{"formula": "rutile titania", "case": "biaxially strained by -1.5% in the (001) plane", "xc": "B3LYP", "calculated VBM–CBM gap [eV]": 3.7, "experiment": "unstrained TiO2 (rutile, P42/mnm): band gap = 3.03 eV (bulk)"}
{"formula": "SrZnF4", "sg": "P4/mmm", "xc": "PBEsol", "calculated VBM–CBM gap [eV]": 4.0}
{"formula": "In4P2BiSb", "sg": "Cm", "xc": "r²SCAN", "calculated VBM–CBM gap [eV]": 0.0}
{"formula": "Al2Se3 (aluminium selenide)", "sg": "P6_1", "xc": "vdW-DF-cx", "calculated VBM–CBM gap [eV]": 2.4, "experiment": "Al2Se3 (defect wurtzite, P63mc): band gap = 3.1 eV (300 K)"}